Calculated properties

Cd6S3TeSe2 in P31m, (10-10) face, 6.5 Å thick; GGA-PBE; VBM depth below vacuum 5.79 eV
TaAl in P-6m2; WC; theoretical VBM–CBM gap 0.00 eV [experiment: TaAl (phase not stated): band gap = 0 eV (metallic, no gap)]